Simulation summary

DFT (r2SCAN) gives CuAu (space group C2/m) an imaginary part of the dielectric constant due to interband transitions at 3 eV of 7.1 and an imaginary part of the dielectric constant due to interband transitions at 5 eV of 4.8. DFT (r2SCAN) predicts that V2W2Cr (space group C2/m) has an imaginary part of the dielectric constant due to interband transitions at 3 eV of 21 and an imaginary part of the dielectric constant due to interband transitions at 5 eV of 19. DFT (r2SCAN) predicts that Ni7GaSb2 (space group I4/mmm) has an imaginary part of the dielectric constant due to interband transitions at 3 eV of 9.9 and an imaginary part of the dielectric constant due to interband transitions at 5 eV of 7.4. DFT (r2SCAN) predicts that Sc5Mg2Ir2Pd (space group P4/mbm) has an imaginary part of the dielectric constant due to interband transitions at 0.5 eV of 66, an imaginary part of the dielectric constant due to interband transitions at 0.75 eV of 49, an imaginary part of the dielectric constant due to interband transitions at 1 eV of 34, an imaginary part of the dielectric constant due to interband transitions at 1.25 eV of 27, an imaginary part of the dielectric constant due to interband transitions at 1.5 eV of 27 and an imaginary part of the dielectric constant due to interband transitions at 2 eV of 14. DFT (r2SCAN) gives La2Cu2Ga (space group Immm) an imaginary part of the dielectric constant due to interband transitions at 3 eV of 7.2 and an imaginary part of the dielectric constant due to interband transitions at 5 eV of 7.0. DFT (r2SCAN) gives RhPt5In2 (space group Pbam) an imaginary part of the dielectric constant due to interband transitions at 3 eV of 14 and an imaginary part of the dielectric constant due to interband transitions at 5 eV of 6.5. DFT (r2SCAN) gives Mg7Ga2Al2 (space group C2/m) an imaginary part of the dielectric constant due to interband transitions at 0.5 eV of 141, an imaginary part of the dielectric constant due to interband transitions at 0.75 eV of 101, an imaginary part of the dielectric constant due to interband transitions at 1 eV of 79, an imaginary part of the dielectric constant due to interband transitions at 1.25 eV of 61, an imaginary part of the dielectric constant due to interband transitions at 1.5 eV of 45 and an imaginary part of the dielectric constant due to interband transitions at 2 eV of 21. DFT (r2SCAN) predicts that BaAg3 (space group Pmmn) has an imaginary part of the dielectric constant due to interband transitions at 3 eV of 3.9 and an imaginary part of the dielectric constant due to interband transitions at 5 eV of 4.1.